Simulation summary

Experimentally, Mg2SiO4 (forsterite, Pnma) at ambient pressure has a static permittivity of 6.2 (298 K). When magnesium orthosilicate (Mg2SiO4) (space group Cmc21) (at p = 5 GPa) is calculated with DFT-r2SCAN, the static dielectric constant is 13.5.